ordered Cs₀.₅Rb₀.₅LiMoO₄ in P3 by DFT-LDA (remark: doubtful: it includes the strain energy of another functional's geometry) => formation energy referenced to the P63 phases of RbLiMoO₄ and CsLiMoO₄ 1.245 meV atom⁻¹